Simulation summary

Formula	System	Theory	Remark	E_a relative to separately adsorbed reactants [eV]
CH2C(O)CHCHC(CC)CC* + O* → CH2C(O)CHCC(CC)CC* + OH* on Ru(10-11)	-	RPBE//rev-vdW-DF2	-	2.18
step MoCl5* + H* → MoCl4* + HCl* on Mo(321) with a preadsorbed H coverage of 10.8 nm⁻²	cell cross-section 1.11 nm^2	RPBE//rev-vdW-DF2	the layer rearranges into a higher form than its reference, and a lower one may exist; it may split as it lands; only an estimate, as no saddle converged	1.47
hfac* + CH3CH2OH* → Hhfac* + CH3CH2O* on Ir(111)	Hhfac: hexafluoroacetylacetone (enol), hfac: hexafluoroacetylacetonate	r2SCAN+rVV10//rev-vdW-DF2	the same calculation in rev-vdW-DF2 missed its lab check; a lower minimum lies just before the saddle; the top lies below the separated reactants or products	0.03
the reaction SiBr* + H* → HBr* + Si* on Si-terminated tetragonal WSi2(112)	-	RPBE//rev-vdW-DF2	-	1.37
reaction Mo(OH)* + H* → Mo* + H2O* on Si-terminated hexagonal MoSi2(10-11)	-	rev-vdW-DF2	this method missed its lab check; the saddle is only one stage's, and another may be higher; DFT didn't follow the whole path	1.86
elementary step AlH3Cl* + TiCl3* → TiHCl3* + AlH2Cl* on the Al-terminated (110) surface of γ-TiAl	-	r2SCAN+rVV10//rev-vdW-DF2	the same calculation in rev-vdW-DF2 missed its lab check; a bond is so stretched that an adsorbate may be little more than its pieces; the energy of spin polarization is rev-vdW-DF2's; the slab's lower magnetic state isn't used	0.08
the reaction RhH* + H* → Rh* + H2* on Si-terminated MnP-type RhSi(011) (axes b < a < c)	-	rev-vdW-DF2	this method missed its lab check; the saddle is only one stage's, and another may be higher; DFT didn't follow the whole path	1.08
reaction Ir(C2H4)2(Cp)* + H* → Ir(C2H4)2* + CpH* on Al/Ir-terminated IrAl(110)	-	RPBE//rev-vdW-DF2	DFT didn't follow the whole path	1.72
RhCl(CO)2* + O* → RhCl(CO)* + CO2* on Rh(111)	-	RPBE//rev-vdW-DF2	the saddle is only one stage's, and another may be higher; a lower path, on which other bonds change too, may exist; DFT didn't follow the whole path	1.54
WCl6* + B* → WCl5* + BCl* on W(110)	-	RPBE//rev-vdW-DF2	only an estimate, as no saddle converged; further bonds break past the saddle	0.55
reaction Rh(acac)2* + H* → Rh(acac)* + Hacac* on Al/Rh-terminated RhAl(110)	Hacac: acetylacetone (enol), acac: acetylacetonate	optB88-vdW//rev-vdW-DF2	the same calculation in rev-vdW-DF2 missed its lab check; the barrier may be far too high, as the path may not begin at the reactant's lowest pose; only an estimate, as no saddle converged	1.40
CH3C(CH2)NC(CH3)NC(CH2)CH2* + O* → CH3C(CH)NC(CH3)NC(CH2)CH2* + OH* on Cu(111)	-	optB88-vdW//rev-vdW-DF2	the same calculation in rev-vdW-DF2 missed its lab check	0.81